We ran r²SCAN on an O atom (bonded to 3 In and 1 Zn; 3.76 Å from the defect) at interstitial H (charge -1; as H on metal; nearest metals In at 1.8 Å, Zn at 2.3 Å, Zn at 2.6 Å, Zn at 2.7 Å and In at 3.2 Å) in indium zinc oxide (amorphous, 1 In per 1 Zn) (remark: such values missed their lab check; a learned potential made the glass; usually not the lowest form at this charge) and found that its nuclear quadrupole coupling constant C_Q of ¹⁷O is 3.93 MHz and its η (EFG) is 0.63.
When the gas-phase dissociative ionization e⁻ + CoMe2 → CoMe + CH3⁺ + 2 e⁻ is calculated with r2SCAN-D4//ωB97X-D3(BJ) (remark: not checked against measurements), the thermochemical reaction threshold ΔE(0 K) is 12.04 eV.